r²SCAN gives the (110) surface of Li7Co(O2)8 (C2/m) a surface energy γ of 0.59 J m-2. GGA-PBEsol gives the (110) facet of LiCaCu₂Al₂ (No. 65) a surface energy γ of 1.12 J m-2. r2SCAN+rVV10 gives the (101) surface of PmCd2F7 (I4/m) (remark: perhaps lowered by a distortion) a surface energy γ of 0.87 J m-2. r2SCAN+rVV10 predicts that the (112) facet of MgGa₂SiN₄ (No. 121) (remark: may be polar) has a surface energy γ of 3.00 J m-2.